First-principles data

Li2BiSbS4 in P2/m / DFT-LDA (remark: doubtful: it includes the strain energy of another functional's geometry) / energy of formation: -0.81 eV per atom
HAlO2 in Cmc21 / r²SCAN+rVV10 / highest zone-centre vibration of the computed cell: 3302 cm⁻¹
NaSr2CsCl6 in R3, on the lattice of NaSr2TlCl6 / DD-r²SCANH / computed smallest direct gap: 8.615 eV
Ti3NbC2N2 in P4mm / PET-OMAD-S (machine-learned potential) / bulk modulus: 261 GPa